First-principles data

At the DFT (r2SCAN) level, Heusler ScCu2In (Fm-3m) shows a magnetic moment of 0.00 μB per atom.
According to DFT (r2SCAN), Ir6Sn5SiB (P-62m) has a magnetic moment of 0.00 μB per atom.
According to DFT (r2SCAN), Cs2Pt7 (P6/m) has a magnetic moment of 0.00 μB per atom.
At the DFT (r2SCAN) level, YCuTe2 (P3m1) shows a magnetic moment of 0.00 μB per atom.
According to DFT (r2SCAN), Mg3Pd13Sb2 (I4/mmm) has a magnetic moment of 0.00 μB per atom.
At the DFT (r2SCAN) level, Th16As2O29 (Fmm2) shows a magnetic moment of 0.00 μB per atom.
According to DFT (r2SCAN), half-Heusler YNiBi (F-43m) has a magnetic moment of 0.00 μB per atom.
According to DFT (PBEsol), LaIrGe2 (Immm) has a magnetic moment of 0.00 μB per atom.
According to DFT (r2SCAN), Cu2RhIrO4 (R-3m) has a magnetic moment of 0.00 μB per atom.
According to DFT (r2SCAN), RaRh4Ge3 (P4/mmm) has a magnetic moment of 0.00 μB per atom.
According to DFT (r2SCAN), NdRhGe3 (I4mm) (remark: 4f moments left out) has a magnetic moment of 0.00 μB per atom.
According to DFT (r2SCAN), Ho2Ni2In (Cmmm) (remark: 4f moments left out) has a magnetic moment of 0.00 μB per atom.
At the r²SCAN+rVV10 level, CdI2 (P2_1/c) shows a magnetic moment of 0.00 μB per atom.
According to r²SCAN+rVV10, InAlI4 (I-4) has a magnetic moment of 0.00 μB per atom.
According to r²SCAN+rVV10, Na3SmBr6 (R-3) (remark: 4f moments left out) has a magnetic moment of 0.00 μB per atom.
According to r²SCAN+rVV10, rock-salt ScBi (Fm-3m) has a magnetic moment of 0.00 μB per atom.